{"compound": "RePd3", "space_group": "C2/m", "method": "r2SCAN+rVV10", "energy of formation [eV/atom]": 0.03}
{"compound": "Ni4Si", "space_group": "Cmmm", "system": "(131) surface", "method": "r²SCAN", "work function [eV]": 4.63}
{"compound": "Ag2SbTe", "space_group": "P-6m2, #187", "method": "r2SCAN+rVV10", "shear modulus [GPa]": 17, "Young's modulus [GPa]": 47}
{"compound": "silver beryllium tin sulfide (Ag2BeSnS4)", "space_group": "I-4, #82", "method": "r²SCAN", "energy of formation [eV/atom]": -0.55}